When B2CoFe2Pt in Cm, No. 8 is calculated with DFT (PBE), the near-Fermi-level density of states (DOS, window half-width ≈ 0.2 eV) is 0.831 states/eV per atom, the degree of spin polarisation around EF is -45.57 % and the highest spin magnetic moment among all atomic sites is 2.220 μB.